Calculated properties

With r2SCAN meta-GGA, we obtain for Rh4Ga3Ge in P4/mmm a real part of the relative permittivity at 633 nm of 2.1 and an ε2 at 633 nm of 17.
With r2SCAN meta-GGA, we obtain for Pd3IrLa2Si4 in #115 an average partial charge on lanthanum by Bader partitioning of 1.59 e, an average partial charge on iridium by Bader partitioning of -1.43 e, an average partial charge on palladium by Bader partitioning of -1.03 e and an average partial charge on silicon by Bader partitioning of 0.34 e.
With r2SCAN+U+rVV10, we obtain for NH4CuPO4·H2O in #14 an average partial charge on nitrogen by Bader partitioning of -1.23 e, an average partial charge on hydrogen by Bader partitioning of 0.55 e, an average partial charge on copper by Bader partitioning of 1.30 e, an average partial charge on phosphorus by Bader partitioning of 3.87 e and an average partial charge on oxygen by Bader partitioning of -1.45 e.
With r2SCAN meta-GGA, we obtain for cubic Laves phase Al2Gd a number of electrons in occupied 5d states per Gd atom of 2.3, an EF-referenced center of mass of the occupied Gd 5d partial DOS of -1.99 eV, a number of electrons in occupied 4f states per Gd atom of 7.0, an EF-referenced center of mass of the occupied Gd 4f partial DOS of -5.23 eV, a number of electrons in occupied 3p states per Al atom of 2.2 and an EF-referenced center of mass of the occupied Al 3p partial DOS of -3.14 eV.